First-principles data

When C18H15NO3 (P-1) is calculated with r2SCAN+rVV10 shifted to the HSE06 gap, the direct absorption onset at α = 1 μm⁻¹ is 3.46 eV, the calculated optical absorption onset relative to Eg is 0.10 eV, the direct absorption onset at α = 10 μm⁻¹ is 3.62 eV, the absorption coefficient at 589 nm from direct transitions is 0.00 per μm and the maximum theoretical PV efficiency for a 0.5-micrometer-thick absorber (direct absorption only) is 1.5 %.

We ran r2SCAN+rVV10 on BBiPbS4 (#4) and found that its number of 6s electrons per lead atom in filled states is 1.9, its VBM-referenced center of mass of the occupied Pb 6s partial DOS is -6.59 eV, its number of 6p electrons per lead atom in filled states is 1.5, its number of 6s electrons per bismuth atom in filled states is 1.9, its VBM-referenced center of mass of the occupied Bi 6s partial DOS is -9.79 eV and its number of 6p electrons per bismuth atom in filled states is 2.2.

We ran r2SCAN+U on Ba2O9P2V (#15) and found that its total magnetic moment per atom is 0.07 μB per atom.

When intermetallic Cu4Zn3 (#139) is calculated with r2SCAN, the formation enthalpy is -0.06 eV atom⁻¹.

When ClCsO24Se8V4 (#79) is calculated with r2SCAN+U, the avg. Bader charge (Cs) is 0.93 e, the avg. Bader charge (V) is 2.20 e, the avg. Bader charge (Se) is 2.11 e, the avg. Bader charge (Cl) is -0.66 e and the avg. Bader charge (O) is -1.08 e.

When intermetallic Ca2RhCuIn (#44) is calculated with r2SCAN, the number of 5p electrons per indium atom in filled states is 2.8 and the occupied In 5p band center relative to the Fermi level is -2.38 eV.

We ran r2SCAN+rVV10 on RaDyAgTe3 (radium dysprosium silver telluride) (#63) and found that its formation enthalpy is -1.46 eV atom⁻¹.

We ran r2SCAN on LiPd6Si4 (P-6m2) and found that its mean atoms-in-molecules (AIM) basin volume for Li is 3.8 Å3, its mean atoms-in-molecules (AIM) basin volume for Pd is 17.7 Å3 and its mean atoms-in-molecules (AIM) basin volume for Si is 13.2 Å3.

When Hf4ZnC3 (P63/mmc) is calculated with r2SCAN, the formation enthalpy is -0.87 eV atom⁻¹.

We ran r2SCAN on Sr3PdIrO6 (strontium palladium iridium oxide) (#15) and found that its elastic constant C11 is 161 GPa, its elastic constant C12 is 84.5 GPa, its elastic constant C13 is 92.2 GPa, its elastic constant C22 is 159 GPa, its elastic constant C23 is 64.1 GPa and its elastic constant C33 is 199 GPa.

When intermetallic Co2IrGa3 (#123) is calculated with r2SCAN, the DOS(EF) is 0.25 per eV per atom.

We ran r2SCAN+rVV10 on CsRb2SbSe4 (I-4) and found that its E(VB) − E(VB−1) is 0.00 eV.

We ran r2SCAN on Cl4OW (#79) and found that its Eg (r2SCAN, no SOC) is 2.12 eV.

We ran r2SCAN+rVV10 on RbK2BiBr6 (rubidium potassium bismuth bromide) (#146) and found that its average electron effective mass is 2.50 m0.

We ran r2SCAN+rVV10 on TaNb2WSe8 (tantalum niobium tungsten selenide) (#44) and found that its absolute value of eQV_zz/h at the niobium nucleus is 59.1 MHz, its maximum niobium nuclear quadrupole resonance (NQR) frequency is 9.85 MHz, its EFG Vzz (W) is -17.4 ×10²¹ V/m² and its (Vxx − Vyy)/Vzz at the W site is 0.02.

When Pd6Cu2Ga (Fmmm) is calculated with r2SCAN, the ρλ figure of merit along the worst transport axis is 11.7 ×10⁻¹⁶ Ω m².